Computed values

ordered Na$_{0.8}$Li$_{0.2}$Br (#166) | HSE06 | computed minimum direct band gap: 5.58 eV | computed SOC-corrected band gap: 5.40 eV | computed E$_{g}$^dir (with SOC): 5.40 eV
Zn2Br3Cl (Pmm2) | HSE06 | computed minimum direct band gap: 4.32 eV | computed SOC-corrected band gap: 4.23 eV
K2TlGaCl4 (P2/m) | r2SCAN+rVV10 | computed minimum direct band gap: 3.74 eV | computed SOC-corrected band gap: 3.64 eV
Tl$_{2}$PbMnBr$_{6}$ (thallium lead manganese bromide) (#148) | HSE06 | computed minimum direct band gap: 3.67 eV | computed SOC-corrected band gap: 3.19 eV
Cs$_{2}$LiAl$_{3}$F$_{12}$ (cesium lithium aluminum fluoride) (#166) | HSE06 | computed minimum direct band gap: 9.72 eV | computed SOC-corrected band gap: 9.62 eV
NbAt4 (C2/m) | r2SCAN+rVV10 | computed minimum direct band gap: 0.20 eV | computed SOC-corrected band gap: 0.00 eV
FeInF$_{6}$ (iron indium fluoride) (#148) | HSE06 | computed minimum direct band gap: 5.20 eV
C$_{9}$H$_{12}$N$_{2}$O$_{3}$S (#2) | HSE06 | computed minimum direct band gap: 3.83 eV | computed SOC-corrected band gap: 3.81 eV
Tl$_{2}$IrF$_{6}$ (thallium iridium fluoride) (#164) | HSE06 | computed minimum direct band gap: 2.05 eV
pyrite-type OsS$_{2}$ | HSE06 | computed minimum direct band gap: 1.15 eV | computed SOC-corrected band gap: 0.67 eV | computed E$_{g}$^dir (with SOC): 0.75 eV; vs experiment: optical gap 2.0 eV (298 K)
K$_{2}$NdPmTe$_{4}$ (potassium neodymium promethium telluride) (#10) | HSE06 (remark: 4f levels left out) | computed minimum direct band gap: 1.86 eV | computed SOC-corrected band gap: 1.57 eV | computed E$_{g}$^dir (with SOC): 1.57 eV
RbGdCdSe$_{3}$ (rubidium gadolinium cadmium selenide) (#63) | HSE06 | computed minimum direct band gap: 3.00 eV
Tl3NdSm2S6 (C2/m) | HSE06 (remark: 4f levels left out) | computed minimum direct band gap: 2.70 eV | computed SOC-corrected band gap: 2.17 eV | computed E$_{g}$^dir (with SOC): 2.53 eV
Sr$_{2}$AcPaAs$_{4}$ (strontium actinium protactinium arsenide) (#10) | HSE06 | computed minimum direct band gap: 0.83 eV | computed SOC-corrected band gap: 0.63 eV | computed E$_{g}$^dir (with SOC): 0.69 eV
NiVSe2 (P21/m) | HSE06 | computed minimum direct band gap: 0.37 eV
NpCsTe$_{2}$Cl (#11) | HSE06 | computed minimum direct band gap: 1.47 eV
NiGeSbO$_{6}$ (#163) | r2SCAN+U | computed minimum direct band gap: 0.29 eV | computed SOC-corrected band gap: 0.27 eV
Gd$_{4}$N$_{2}$S$_{3}$ (#12) | HSE06 | computed minimum direct band gap: 2.27 eV
K$_{2}$MnP$_{2}$O$_{8}$ (#147) | HSE06 | computed minimum direct band gap: 3.65 eV
Cs$_{2}$NaCoC$_{6}$N$_{6}$ (#14) | r²SCAN | computed minimum direct band gap: 4.85 eV
NaSeBr$_{4}$ (#2) | r2SCAN+rVV10 | computed minimum direct band gap: 0.42 eV
Ag$_{5}$Br$_{4}$F (#160) | HSE06 | computed minimum direct band gap: 1.25 eV | computed SOC-corrected band gap: 1.17 eV
Na$_{3}$NpO$_{4}$(OH)$_{2}$·2H$_{2}$O (#14) | HSE06 | computed minimum direct band gap: 3.60 eV | computed SOC-corrected band gap: 3.23 eV | computed E$_{g}$^dir (with SOC): 3.23 eV
Cs$_{2}$KAs (cesium potassium arsenide) (#194) | HSE06 | computed minimum direct band gap: 0.88 eV | computed SOC-corrected band gap: 0.67 eV
PdSiS (#29) | HSE06 | computed minimum direct band gap: 1.27 eV | computed SOC-corrected band gap: 0.84 eV
Mg4ZrN4 (P-1) | GW (G0W0@r2SCAN) | computed minimum direct band gap: 2.82 eV | Z$_{VBM}$: 0.75 | QP renormalization factor Z$_{CBM}$: 0.81 | computed SOC-corrected band gap: 2.65 eV | computed E$_{g}$^dir (with SOC): 2.82 eV
Al$_{2}$CaO$_{4}$-II | HSE06 | computed minimum direct band gap: 6.30 eV | computed SOC-corrected band gap: 6.26 eV
diamond cubic Si (Fd-3m) | HSE06 | computed minimum direct band gap: 3.31 eV | computed SOC-corrected band gap: 1.12 eV; vs experiment: smallest direct gap 3.3 eV (298 K), band gap 1.11 eV (300 K)
Ac$_{6}$TeO$_{12}$ (#148) | HSE06 | computed minimum direct band gap: 4.24 eV | computed SOC-corrected band gap: 4.02 eV | computed E$_{g}$^dir (with SOC): 4.15 eV
Ba$_{3}$YbTa$_{2}$O$_{9}$ (barium ytterbium tantalum oxide) (#164) | HSE06 | computed minimum direct band gap: 0.81 eV | computed SOC-corrected band gap: 0.23 eV | computed E$_{g}$^dir (with SOC): 0.23 eV
AgCuSnF$_{6}$ (silver copper tin fluoride) (#163) | HSE06 | computed minimum direct band gap: 1.25 eV
Tl$_{3}$Ni$_{2}$CoF$_{9}$ (thallium nickel cobalt fluoride) (#164) | HSE06 | computed minimum direct band gap: 4.54 eV | computed SOC-corrected band gap: 4.48 eV